Computed values

TcBi2O5 (space group C2/m, No. 12) by r2SCAN meta-GGA => largest atomic magnetic moment 1.20 μ_B, μ0M 0.00 T, energy change from FM to the most stable non-FM ordering -199.4 meV per magnetic atom
Ti2VCo (space group F-43m) by r2SCAN meta-GGA => largest atomic magnetic moment 1.42 μ_B, μ0M 0.69 T, spin polarization ratio at the Fermi energy (absolute value) 6 %, energy change from FM to the most stable non-FM ordering 2.6 meV per magnetic atom
NbMnCa2O6 (space group P21/c, No. 14) by DFT (PBE) => largest atomic magnetic moment 3.12 μ_B, μ0M 0.00 T, spin polarization ratio at the Fermi energy (absolute value) 0.0 %, energy change from FM to the most stable non-FM ordering -6 meV per magnetic atom
Cr3FeS6 (space group P-1, No. 2) by r2SCAN meta-GGA => largest atomic magnetic moment 3.46 μ_B, μ0M 0.26 T, energy change from FM to the most stable non-FM ordering -101 meV per magnetic atom